Calculated properties

DFT (r2SCAN) predicts that a neutral N vacancy in orthorhombic AuLi7N2 in Cmmm, No. 65 (40-atom cell) has a mean outward relaxation of the nearest neighbours around the defect of 0.179 Å and a largest atomic shift in the host crystal of 0.295 Å.

DFT (r2SCAN) predicts that a neutral Nb vacancy (site 2 of 2) in trigonal VNb2TaN4 in P3m1, No. 156 (32-atom cell) has a mean outward relaxation of the nearest neighbours around the defect of 0.070 Å and a largest atomic shift in the host crystal of 0.143 Å.